First-principles data

PET-MAD-S 1.6 (machine-learned potential) gives the neutral S self-interstitial in strontium sulfide (SrS2) [I4/mcm] (supercell size: 24 atoms, chemical potential limit: S-rich) a formation enthalpy of 1.59 eV.
r2SCAN meta-GGA predicts that In incorporated on the Si sublattice (next to 4 Si) in Si5C3 [P-43m] (on 1 of 20 sublattice sites) has a substitutional energy of 4.52 eV.
DFT (PBEsol) predicts that a neutral Mg vacancy (site 2 of 2) in magnesium cadmium zinc oxide (Mg2CdZn3O6) [R3] (24-site supercell, all Δμ = 0 relative to the elemental phases) has a formation enthalpy of 8.50 eV.
HSE06@PBE predicts that Au incorporated on the Be sublattice in beryllium fluoride (BeF2) [P6222] (on 1 of 9 sublattice sites) (remark: doubtful) has a theoretical max. energy gap near EF of 2.934 eV.
DFT (PBEsol) predicts that Zr incorporated on the Y sublattice in lanthanum yttrium oxide (LaYO3) [P3m1] (on 1 of 6 sublattice sites) has a substitutional energy of 2.15 eV.
DFT (PBE) gives the (100) surface of Ga5As4Sb [Imm2] (8.2 Å film) an E_vac − E_CBM of 3.88 eV.
r2SCAN meta-GGA predicts that the (110) surface plane of γ-TiCu [P4/nmm] (t_film = 8.8 Å) has an electron work function of 4.44 eV.
DFT (PBEsol) predicts that tantalum niobium carbide (TaNbC2) [P-6m2] has a cell length a of 3.676 Å and a lattice constant c of 4.394 Å.
DFT (PBEsol) predicts that scandium indium nitride (ScInN2) [P4/mmm] has a cell volume per atom of 11.9 Å³/atom.
r2SCAN meta-GGA predicts that the (010) surface plane of hafnium vanadium oxide (HfVO4) [Cmmm] (t_film = 6.6 Å) has a max. atomic spin moment ms of 0.860 μ_B.
PET-OMat-S+D3(BJ) (machine-learned potential) predicts that In2GaAs2Sb [Cm] (remark: without LO-TO splitting) has a highest phonon wavenumber at q = 0 (without LO–TO splitting) of 243 1/cm.
PBE+D3(BJ) gives a 2D sheet of MoSeS [Pm] (thickness 1 layer) an average nearest-neighbor distance of 2.442 Å, a thickness excluding van der Waals radii of 3.390 Å, a cell length a of 3.217 Å and a b of 5.564 Å.
DFT (PBE) gives the (11-20) surface plane of Nb2WCN2 [P3m1] (t_film = 7.4 Å) a mean density of states in a window of roughly ±0.2 eV centred on EF of 0.565 states/eV per atom.
PW91 predicts that the (110) surface of TiZrC2 [P4/mmm] (6.8 Å film) has a mean density of states in a window of roughly ±0.2 eV centred on EF of 0.267 states/eV per atom.
rev-vdW-DF2 gives the (010) surface of TaNb2N3 [Amm2] (8.9 Å film) (remark: doubtful: it includes the strain energy of another functional's geometry) a specific surface energy of 3.41 J m⁻².
DFT (PBE) gives the (010) surface plane of yttrium scandium nitride (YSc2N3) [Immm] (t_film = 7.0 Å) an E_vac − E_CBM of 3.13 eV.
DFT (PBEsol) gives palladium nickel silicide (PdNiSi) [P-62m] a formation energy per atom of -0.70 eV atom⁻¹.
PBE+D3(BJ) predicts that the neutral Ta self-interstitial in tantalum tungsten molybdenum sulfide (TaWMo2S8) [Pmm2] (24 atoms/cell) has a maximum atomic displacement in the host lattice of 2.998 Å.
DFT (PBE) gives potassium tantalum niobium oxide (K2TaNbO6) [Imm2] a maximum phonon frequency at Γ (simulation cell) of 873.0 1/cm and a ΔE_mix vs. Amm2 KNbO3 and Amm2 KTaO3 of 3.147 meV per atom.
rVV10 gives MgS2 [R-3m] a theoretical band-gap energy of 1.03 eV.
r2SCAN meta-GGA gives bcc Ta a mean density of states in a window of roughly ±0.2 eV centred on EF of 1.224 states/eV per atom and an average band velocity magnitude at EF of 6.363 10⁵ m/s.
DFT-LDA gives Ti2N2O [Cmc21] (remark: doubtful) a hole effective mass mh* harmonically averaged over directions of 1.860 m_e.
DFT (PBEsol) predicts that a (11-20)-oriented film of magnesium zinc selenide (MgZnSe2) (thickness t ≈ 8 Å) has an E_vac − E_CBM of 3.66 eV.
HSE06 hybrid DFT gives a 2D sheet of BiSbI6 an E_vac − E_CBM of 3.94 eV.